Calculated properties

B3LYP-D4/C-PCM predicts that aqueous Hf(OH)F2-OHf(OH)3 (before any attack on the bond shown by the dash) has a Hf-O distance (bond to the leaving group) of 1.943 Å.
B3LYP-D4/C-PCM predicts that the first transition state in the aqueous cleavage of the Hf-O bond of Hf(OSiH3)2(OH)-OSiH3 (a cluster model of a silicate of Hf) by H3PO4 (3 further explicit waters, etchant at 1 mol/L, a path on which the metal first binds the new group; at this point: Hf-O forms) has a Hf-O distance (bond to the leaving group) of 1.989 Å, a magnitude of the imaginary frequency of 90 cm-1, a Hf-O distance (forming bond) of 2.906 Å and an angle between the forming bond and the bond to the leaving group of 158 degrees.
B3LYP-D4/C-PCM gives the second transition state in the aqueous cleavage of the Hf-O bond of HfF3-OSi(OH)3 (a cluster model of a silicate of Hf) by HF2⁻ (3 further explicit waters, etchant at 1 mol/L, a path on which the metal first binds the new group; at this point: Hf-F forms and H transfer) a Hf-O distance (bond to the leaving group) of 2.048 Å, a magnitude of the imaginary frequency of 103 cm-1, a Hf-F distance (forming bond) of 2.745 Å and an angle between the forming bond and the bond to the leaving group of 76 degrees.
B3LYP-D4/C-PCM predicts that the second intermediate in Hf–O bond cleavage of Hf(OH)3-OHf(OH)3 (HfO2 cluster model) by H3PO4 in water (no further explicit waters, etchant at 1 mol/L, a path on which the metal first binds the new group; at this point: with the bond whole and a new group other than water on the metal) has a Hf-O distance (bond to the leaving group) of 1.956 Å.
ωB97X-D3(BJ) predicts that the gas-phase reaction Hf(MeCp)2(CH3)2 + Si(OH)(CH3)(OSiH3)2 → Hf(OSi(CH3)(OSiH3)2)(MeCp)2(CH3) + CH4 (second reactant: a molecular model of a silanol beside a methyl; surface modeled: a low-k organosilicate) has a Hf-O distance (new bond in the first product) of 1.98 Å, a Hf-O Mayer bond order (new bond in the first product) of 0.89, a Hirshfeld charge on the Hf in the first product of 0.58 e, a H-C distance (new bond in the second product) of 1.10 Å and a H-C Mayer bond order (new bond in the second product) of 1.00.
B3LYP-D4/C-PCM predicts that the second intermediate in Hf–O bond cleavage of Hf(OH)3-OHf(OH)3 (HfO2 cluster model) by HF in water (1 further explicit water, etchant at 1 mol/L, a path on which the metal first binds the new group; at this point: with the bond whole and a new group other than water on the metal) has a Hf-O distance (bond to the leaving group) of 2.185 Å, a Hf-F distance (new bond) of 2.002 Å and an angle between the new bond and the bond to the leaving group of 176 degrees.
B3LYP-D4/C-PCM predicts that the fifth transition state in the aqueous cleavage of the Hf-O bond of Hf(OH)3-OHf(OH)3 (a cluster model of HfO2) by H3PO4 (no further explicit waters, etchant at 1 mol/L, a path on which the metal first binds the new group; at this point: Hf-O breaks) has a Hf-O distance (bond to the leaving group) of 3.108 Å and a magnitude of the imaginary frequency of 104 cm-1.
B3LYP-D4/C-PCM gives transition state 2 of the aqueous-phase HfF3-OHf(OH)3 + HCl reaction (Hf–O scission, cluster model of HfO2) (3 further explicit waters, etchant at 1 mol/L, its parts already together, a path on which the metal first binds the new group; at this point: Hf-O breaks) a Hf-O distance (bond to the leaving group) of 3.255 Å and a magnitude of the imaginary frequency of 84 cm-1.
B3LYP-D4/C-PCM predicts that the first transition state for Hf–O bond cleavage in Hf(OH)F2-OHf(OH)3 (HfO2 cluster model) by HCl in water (3 further explicit waters, etchant at 1 mol/L, its parts already together, a path on which the metal first binds the new group; at this point: Hf-Cl forms) has a Hf-O distance (bond to the leaving group) of 2.107 Å, a magnitude of the imaginary frequency of 67 cm-1, a Hf-Cl distance (forming bond) of 3.400 Å and an angle between the forming bond and the bond to the leaving group of 75 degrees.